Calculated properties

CdClI in P21/m, ultrathin sheet, 1 monolayer / LDA / electron affinity (EA) 4.0 eV
Ba5Pd2Sn in Fmmm / HSEsol (remark: doubtful) / theoretical HOMO-LUMO energy gap ΔE_HL 0.073 eV
Rh2PtAl4 in C2/m / LDA / density of states within about 0.4 eV of the Fermi energy 0.287 states/eV per atom
MgMoF6 in P-31c / r2SCAN / largest local magnetic moment (spin contribution) 1.289 μ_B
BaNiCu2 in R3m, neutral Cu-on-Ni antisite defect (Cu_Ni), 32-atom supercell, elemental reference states / r²SCAN+rVV10 / formation energy E_f -0.1 eV
Zr3Ta2AlC2 in P3m1, neutral Zr vacancy (V_Zr) (site 2 of 3), 32 atoms/cell / r²SCAN+rVV10+SOC / density of states within about 0.4 eV of the Fermi energy 0.654 states/eV per atom
ordered Sn0.8Ge0.2Te in R-3m / r2SCAN (remark: doubtful: it includes the strain energy of another functional's geometry) / E_form -0.2 eV atom⁻¹
YNbSn in P4/nmm, (100) face, film 10.4 angstroms in thickness / HISS / theoretical E_gap 0.0 eV
CoPt in I41/amd, (001) surface, 9.4 Å film / EAM (force field) / γ_surf 2.6 J/m2
LaAg2Sn2 in I4/mmm, (100) face, film 4.5 angstroms in thickness / HSE12 (remark: doubtful: it includes the strain energy of another functional's geometry) / γ_surf 1.0 J/m2
Hf3CdHg2Ga6 in C2/m / PBEsol / density of states within about 0.4 eV of the Fermi energy 0.330 states/eV per atom / alloy formation enthalpy from the P4/mmm parent compounds HfHgGa2 and HfCdGa2 -0.163 meV per atom
Bi2Se3O10 in C2/c, As substituting for O (site 4 of 5), 1 in 20 / DD-r²SCANH / theoretical maximum gap around the Fermi energy 2.850 eV / theoretical HOMO-LUMO energy gap ΔE_HL 2.850 eV / net spin magnetisation per cell 1 μ_B / largest local magnetic moment (spin contribution) 0.447 μ_B
InSiTe3 in P-31m / r²SCAN+D4 / theoretical E_gap 0.7 eV
ordered In0.5Ga1.5Al2N3P in Cm / r2SCAN / mean Ga–neighbor distance (4 nearest neighbors) 2.088 Å / mean In–neighbor distance (4 nearest neighbors) 2.210 Å
CsK2At3 in P-3m1, (11-20) face, film 10.4 angstroms in thickness / PET-MAD-S 1.6+D3(BJ) (machine-learned potential) / γ_surf 0.2 J/m2
ordered Sr1.5Ca0.5PtCuAl4 in Cm / r2SCAN / density of states within about 0.4 eV of the Fermi energy 0.400 states/eV per atom / alloy formation enthalpy from the Amm2 parent compounds Sr2PtCuAl4 and Ca2PtCuAl4 6.645 meV per atom
Fe5AlSi4 in P4/mmm, (101) face, film 10.8 angstroms in thickness / BEEF-vdW / net magnetization 0.2 μB/atom
ScAlO3 in P21/m / HSE06 / E_form -3.4 eV atom⁻¹
copper germanium telluride in Cm, Zn-on-Ge substitution (Zn_Ge), sublattice concentration 1/5 / r2SCAN / a-axis length 7.320 Å / unit-cell edge length b 12.67 Å / lattice parameter c 4.207 Å / average distance from the impurity site to the 4 nearest atoms 2.637 Å / change in average atomic volume -0.867 %
ordered In0.25Al0.75BAs2 in Cm, Sb-on-As substitution (Sb_As) (site 6 of 8), sublattice concentration 1/24 / LDA (remark: doubtful: it includes the strain energy of another functional's geometry) / ΔE_sub 0.2 eV
α′-aluminum hydride, Zn-on-Al substitution (Zn_Al) (site 1 of 2), sublattice concentration 1/18 / WC (remark: doubtful: it includes the strain energy of another functional's geometry) / ΔE_sub 2.7 eV
ordered Ru3Al2Si0.5Ge0.5 in C2/m / HSE06 / density of states within about 0.4 eV of the Fermi energy 0.374 states/eV per atom
MgAlGaHfO6 in R3 / PBEsol / atomic volume 10 Å^3/atom
YCu4Al2 in I4/mmm / vdW-DF3-opt2 / density of states within about 0.2 eV of the Fermi energy 0.383 states/eV per atom
PuZnGa in Imma / LDA+SOC / density of states within about 0.4 eV of the Fermi energy 1.642 states/eV per atom / largest local magnetic moment (spin contribution) 4.485 μ_B / largest orbital moment magnitude on any atom 2.031 μ_B
PtSi, (110) film, about 8 Å thick, with Ge for the outermost Si / r²SCAN-L / WF 4.6 eV
TiGa2F8 in C2/m / r2SCAN (remark: doubtful) / m_e* 3.33 mₑ
ZnSnSiO5 in C2/c / r2SCAN / ρ_calc 4.880 g/cm³ / mean distance to the closest neighbouring atom 1.738 Å / a-axis length 7.504 Å / unit-cell edge length b 8.198 Å / lattice parameter c 7.387 Å / cell angle beta (conventional cell) 118.9 °
TiTa2Si5Ge in C2 / PET-MAD-S 1.6 (machine-learned potential) / VRH shear modulus G 126.6 GPa / isotropic Young's modulus in the Voigt–Reuss–Hill (VRH) scheme 296.9 GPa / maximum zone-centre vibrational frequency of the computational cell 372.1 1/cm / alloy formation enthalpy from the C222 parent compounds TiTa2Ge6 and TiTa2Si6 6.760 meV per atom / Poisson's ratio (Voigt–Reuss–Hill average) 0.172 / polycrystalline longitudinal sound velocity 6.331 km/s
In6P3As2Sb in P1, neutral P-on-As antisite defect (P_As) (site 1 of 2), 36 atoms/cell / HSE06 / theoretical maximum gap around the Fermi energy 0.679 eV / theoretical HOMO-LUMO energy gap ΔE_HL 0.679 eV
CaCrO4 in Imma / HSE06 / E_form -2.2 eV atom⁻¹ [experimental value: CaCrO4 (I41/amd): formation enthalpy = -2.3822 eV/atom (single crystal, 298 K)]
Zr2Ta2MoC5 in Cm, Sn-on-Ta substitution (Sn_Ta) (site 1 of 2), sublattice concentration 1/6 / mBEEF (remark: doubtful: it includes the strain energy of another functional's geometry) / ΔE_sub 5.5 eV